DFT results

amorphous InGaZnO4, hydroxyl's O at interstitial H (charge +1)
functional: LAK with a full core hole on r²SCAN geometries
remark: such values missed their lab check; a learned potential made the glass; some sites aren't minima in HSE06; some sites include a lasting rearrangement of the glass
ΔE_centroid(O K-edge), defect minus pristine at the same atom, mean of 4 sites bonded to 2 In: 0.96 eV
O K-edge absorption centroid shift relative to the same atom without the defect, averaged over the 7 sites coordinated by 2 In and 1 Ga: 0.96 eV
O K-edge absorption centroid shift relative to the same atom without the defect, averaged over the 9 sites coordinated by 1 In and 1 Ga: 1.02 eV